First-principles data

[HSE06-D3(BJ)//r2SCAN+rVV10] α-cristobalite SiO2 cut along the (101) plane and hydroxylated to 4.9 Q³ Si–OH groups per nm², etch step (*O)SiCl3 + HCl(g) → *OH + SiCl4(g) (HCl breaking the last Si-O back bond; once the site has reacted with 2 HCl), computational cell spanning 1.63 nm² in the surface plane: computed thin-slab bandgap (before the etch step, surface states included) = 7.49 eV, slab valence band maximum (VBM) including surface states, relative to vacuum, before reaction = -8.91 eV, position of the slab's lowest empty level prior to reaction, with the vacuum level set to zero = -1.42 eV, computed electronic gap of the thin product slab (surface states included, no gas-phase products present) = 7.71 eV, slab HOMO energy vs. vacuum after reaction, with any gas-phase product removed = -9.09 eV, vacuum-referenced energy of the slab's lowest unoccupied state after reaction and desorption of any volatile product = -1.39 eV
[HSE06-D3(BJ)//r2SCAN+rVV10] F/Si(110) at a coverage of one F on every top-layer Si atom, etch step F2(g) → F (on a further Si) + F (on the site's neighbour Si), with the surface's Si-Si parted (the first reaction of F2 near the Si-Si chain bond of (*Si)(*SiF)2SiF), computational cell spanning 1.25 nm² in the surface plane (remark: its k-points omit Γ, so the gap may be too wide): computed thin-slab bandgap (before the etch step, surface states included) = 2.43 eV, slab valence band maximum (VBM) including surface states, relative to vacuum, before reaction = -7.38 eV, position of the slab's lowest empty level prior to reaction, with the vacuum level set to zero = -4.95 eV, computed E_g of the thin slab at the TS, surface states included = 1.62 eV, computed bandgap of the thin slab with surface states in the adsorbed-product configuration = 2.45 eV